[r2SCAN+rVV10] Pb4O2SCl2 (C2/m): m_h* (DOS) = 1.2 m0, VB effective density of states at 300 K = 3.4e+19 per cm³, energy offset between the first and second valence bands = 0.79 eV
[HSE] orthorhombic Ba2GaTiS5 (Cmc21, orthorhombic): theoretical direct band gap = 2.27 eV
[r²SCAN] hexagonal Mg5Au3 (P63/mcm, hexagonal): Au 5d partial density of states at the Fermi level per eV per Au atom = 0.036
[r²SCAN] tetragonal Ba2CuZnO4 (P4/mmm, tetragonal): Zn–O nearest-neighbor distance = 1.75 Å, Cu–O nearest-neighbor distance = 1.94 Å, Ba–O nearest-neighbor distance = 2.71 Å
[r2SCAN+rVV10] triclinic C13H10F3NO2 (P-1, triclinic): mean Bader atomic volume of carbon = 8.3 Å³, mean Bader atomic volume of hydrogen = 6.0 Å³, mean Bader atomic volume of oxygen = 15.8 Å³, mean Bader atomic volume of nitrogen = 13.7 Å³, mean Bader atomic volume of fluorine = 14.5 Å³
[r2SCAN+rVV10] orthorhombic Tl5TaS4Cl2 (Amm2, orthorhombic): Ta–S nearest-neighbor distance = 2.27 Å, Tl–S nearest-neighbor distance = 3.07 Å, Tl–Cl nearest-neighbor distance = 3.10 Å
[r²SCAN] orthorhombic Ba3Zn9Ga2 (Immm, orthorhombic): wavelength of the dip in reflectivity = 460 nm, reflectivity at the dip = 50 %
[r²SCAN] orthorhombic ErSnGe (Cmcm, orthorhombic): NN Ge–Ge separation = 2.63 Å, NN Sn–Sn separation = 2.92 Å, Er–Ge nearest-neighbor distance = 3.00 Å
[r2SCAN+rVV10] triclinic ZnF6 (P-1, triclinic): slope of E_g versus pressure = -39.9 meV/GPa, theoretical derivative of the band gap with respect to ln V = 0.78 eV, theoretical V(∂E_g^dir/∂V) = 0.72 eV, bulk modulus B = 19.7 GPa
[r2SCAN shifted to the HSE06 gap + SOC] monoclinic Ag2PbCl4 (C2/m, monoclinic): refractive index n (λ → ∞) = 2.02, ε_∞ = 4.06, real part of the complex refractive index at 589 nm = 2.09, optical birefringence (λ → ∞) = 0.085, optical anisotropy Δn (589 nm) = 0.099, Abbe's number = 19
[r2SCAN+rVV10] rhombohedral MnCr2VTe6 (R3, rhombohedral): Bader partial charge averaged over Mn sites = 0.93 e, Bader partial charge averaged over Cr sites = 0.99 e, Bader partial charge averaged over V sites = 1.12 e, Bader partial charge averaged over Te sites = -0.67 e
[r²SCAN] tetragonal erbium rhodium boride (ErRh4B4) (I41/acd, tetragonal): N(E_F) = 0.52 per eV per atom
[r²SCAN] Tl2Cu(SeO4)2·6H2O (P21/c): elastic constant C11 = 38.9 GPa, elastic constant C12 = 17.7 GPa, elastic constant C13 = 23.9 GPa, elastic constant C22 = 37.8 GPa, elastic constant C23 = 16.8 GPa, elastic constant C33 = 38.8 GPa
[r²SCAN] Ca3Si9B36C (R3m): B–C nearest-neighbor distance = 1.63 Å, NN B–B separation = 1.73 Å, Si–C nearest-neighbor distance = 1.84 Å, Si–B nearest-neighbor distance = 1.96 Å, NN Si–Si separation = 2.35 Å, Ca–B nearest-neighbor distance = 2.77 Å
[r²SCAN] trigonal CaMgPuO6 (P-31c, trigonal): energy offset between the first and second valence bands = 0.06 eV
[r2SCAN+rVV10] BaLaCuSe3 (Pnma): energy offset between the first and second valence bands = 0.04 eV